Simulation summary

1. bare Ru(0001), surface Ru atom (bonded to 9 Ru, and to 2 C of the adsorbate; 0.2 Å above the adsorbate-free surface's top heavy atom) beside reacted tricarbonyl(1,3-cyclohexadiene)ruthenium (split into C8H8O2Ru (on Ru) and CO (on Ru)), coverage 0.99 per nm²: RPBE ΔSCF on r2SCAN+rVV10 geometries (remark: its lab check passed, but had no case like this; other products may be lower) core-level Ru 3d5/2 binding energy (from the Fermi level, calibrated to one measured line) 279.77 eV, core-level Ru 3d5/2 binding-energy shift (relative to the substrate's own line) -0.22 eV